Compound & Symmetry & measured & Theory & Formation energy [eV/atom] \\
\hline
CaHf(BO$_{3}$)$_{2}$ & R-3, #148 & - & HSE06 & -3.08 \\
CoTiAs$_{2}$O$_{6}$ & C2/c, #15 & - & r2SCAN+U & -1.87 \\
Pd3Zn & I4/mmm & - & r2SCAN & -0.34 \\
intermetallic InSnBi & Pnma, #62 & - & r2SCAN+rVV10 & 0.09 \\
strontium cadmium indium oxide Sr$_{15}$CdIn$_{16}$O$_{40}$ & P1, #1 & - & r2SCANh & -2.30 \\
In$_{7}$V$_{8}$SbO$_{28}$ & C2, #5 & - & r2SCAN+U & -2.17 \\
β-Sn & - & Sn (gray, Fd-3m): formation enthalpy -2.1 kJ/mol (298 K, relative to white Sn) & r2SCAN+rVV10 & 0.07 \\
intermetallic Sr$_{2}$LaPt & Pnma, #62 & - & r2SCAN & -0.56 \\
intermetallic Pd$_{2}$Sn & Pnma, #62 & - & r2SCAN & -0.52 \\
NbS3-I & P-1 & - & vdW-DF3-opt2 & -0.89 \\
Ru15InB24 & P3m1 & - & r2SCAN & -0.23 \\
Ta$_{3}$Te$_{4}$Se$_{2}$ & C2/m, #12 & - & r2SCAN+D4 & -0.59 \\
magnesium zirconium nitride MgZrN$_{2}$ & P6$_{3}$/mmc, #194 & - & r2SCAN & -1.41 \\
Pd15WSe32 & P-1 & - & r2SCAN & -0.28 \\
tau-MnAl & P4/mmm & MnAl (phase not stated): formation enthalpy -43.4 kJ/mol, or -0.225 eV/atom & r2SCAN & -0.32 \\
L10 FePd & - & - & r2SCAN & -0.12 \\
Sr2Bi & I4/mmm & - & r2SCAN & -0.94 \\
AuY$_5$Te$_4$ & I4/m, No. 87 & - & r2SCAN & -1.45 \\
gallium selenide Ga$_{2}$Se$_{3}$ & P-3m1, #164 & Ga2Se3 (cubic, F-43m): formation enthalpy -408.8 kJ/mol (298 K) & r2SCAN+rVV10 & -0.53 \\
Lu5Pd4Si6 & Immm & - & r2SCAN & -0.99 \\
zirconium niobium carbide ZrNb$_{2}$C$_{3}$ & P-3m1, #164 & - & r2SCAN & -0.78 \\
Dy2Ir2Sn & P4/mbm & - & r2SCAN & -0.80 \\
copper mercury indium telluride CuHgInTe$_{3}$ & C222$_{1}$, #20 & - & r2SCAN & -0.31 \\
Nb$_{4}$SiC$_{3}$ MAX phase & - & - & r2SCAN & -0.61 \\
TlO(OH) & Pnma & - & r2SCAN & -0.86 \\
barium strontium manganese oxide Ba$_{7}$Sr$_{8}$MnO$_{16}$ & C2/m, #12 & - & r2SCAN0 & -2.75 \\
Ba16Sn7GeS32 & P1 & - & r2SCAN+rVV10 & -1.71 \\
potassium cadmium iodide KCdI$_{3}$ & Pnma, #62 & - & HSE06 & -1.07 \\
Sn$_{3}$SbTe$_{6}$ & P2$_{1}$/m, #11 & - & r2SCAN+rVV10 & -0.15 \\
Si$_{2}$Te & P-1, #2 & - & r2SCAN+D4 & 0.21 \\
BaCaPrBiO$_{6}$ & P-1, #2 & - & r2SCAN+rVV10 & -2.59 \\
intermetallic Sr$_{3}$CuAu$_{2}$ & Pnma, #62 & - & r2SCAN & -0.57 \\